DFT results

At the transition-state theory on RPBE with r²SCAN+rVV10's prefactor level, a single Ag adatom on one layer of pseudomorphic Ag on W(110) (remark: not checked against measurements; the clean slab's structure differs between functionals; the added element's arrangement is assumed) shows a rate per path of hopping in the easiest direction (25 °C) of 2.5e+09 s⁻¹, a rate per path of hopping in the easiest direction (100 °C) of 9.1e+09 s⁻¹ and a rate per path of hopping in the easiest direction (250 °C) of 3.9e+10 s⁻¹.
At the transition-state theory on RPBE with PBEsol's prefactor level, one adsorbed W atom on an Ru(10-10) substrate (remark: the same calculation in r2SCAN+rVV10 missed its lab check on barriers; the program warned about an electronic state; the slab's magnetism may be an artefact) shows a rate per path of hopping in the easiest direction (25 °C) of 67000 s⁻¹, a rate per path of hopping in the easiest direction (100 °C) of 2.3e+06 s⁻¹, a rate per path of hopping in the easiest direction (250 °C) of 1.3e+08 s⁻¹ and a rate per path of hopping in the easiest direction (400 °C) of 1.2e+09 s⁻¹.
At the transition-state theory on PBEsol level, a single adsorbed Rh atom on Rh(111) surface-alloyed with Mn to 25% of the top layer (remark: not checked against measurements; the added element's arrangement is assumed) shows a rate per path of hopping in the easiest direction (25 °C) of 1.8e+08 s⁻¹, a rate per path of hopping in the easiest direction (100 °C) of 1.2e+09 s⁻¹, a rate per path of hopping in the easiest direction (250 °C) of 9.5e+09 s⁻¹ and a rate per path of hopping in the easiest direction (400 °C) of 3e+10 s⁻¹.
According to transition-state theory on r²SCAN+rVV10 with PBEsol's prefactor, an isolated Cu adatom on a monolayer of Co grown pseudomorphically on Cu(100) (remark: not checked against measurements; the added element's arrangement is assumed) has a rate per path of hopping in the easiest direction (25 °C) of 140 s⁻¹, a rate per path of hopping in the easiest direction (100 °C) of 17000 s⁻¹, a rate per path of hopping in the easiest direction (250 °C) of 4.1e+06 s⁻¹ and a rate per path of hopping in the easiest direction (400 °C) of 8.5e+07 s⁻¹.
At the transition-state theory on r²SCAN+rVV10 level, a single Co adatom on one layer of pseudomorphic W on Mo(110) (remark: not checked against measurements; functionals disagree on its spin; the added element's arrangement is assumed) shows a rate per path of hopping in the easiest direction (25 °C) of 1400 s⁻¹, a rate per path of hopping in the easiest direction (100 °C) of 100000 s⁻¹, a rate per path of hopping in the easiest direction (250 °C) of 1.4e+07 s⁻¹ and a rate per path of hopping in the easiest direction (400 °C) of 2.1e+08 s⁻¹.
At the transition-state theory on r²SCAN+rVV10 level, an individual Ni adatom on the (2×1) reconstruction of Si(100) with all dimer atoms singly H-terminated (remark: this method missed its lab check on barriers; the search for paths was incomplete; the adatom is metastable, as it's lower once it enters or rearranges the surface; it lies within the top layers, so is no ordinary adatom) shows a rate per path of hopping in the easiest direction (25 °C) of 1e-14 s⁻¹, a rate per path of hopping in the easiest direction (100 °C) of 2.9e-09 s⁻¹, a rate per path of hopping in the easiest direction (250 °C) of 0.0047 s⁻¹ and a rate per path of hopping in the easiest direction (400 °C) of 13 s⁻¹.
According to transition-state theory on RPBE, a single Co adatom on Co(0001) under 1.5% of biaxial tension (remark: not checked against measurements; only a scale, as the barrier is under 3 kT) has a rate per path of hopping in the easiest direction (250 °C) of 1.3e+11 s⁻¹ and a rate per path of hopping in the easiest direction (400 °C) of 2.6e+11 s⁻¹.
At the transition-state theory on PBEsol with r²SCAN+rVV10's prefactor level, one adsorbed C atom on an Ta(110) substrate (remark: the same calculation in r2SCAN+rVV10 missed its lab check on barriers; the saddle lies beneath the surface) shows a rate per path of hopping in the easiest direction (25 °C) of 1.2e-15 s⁻¹, a rate per path of hopping in the easiest direction (100 °C) of 5e-10 s⁻¹, a rate per path of hopping in the easiest direction (250 °C) of 0.0013 s⁻¹ and a rate per path of hopping in the easiest direction (400 °C) of 4.7 s⁻¹.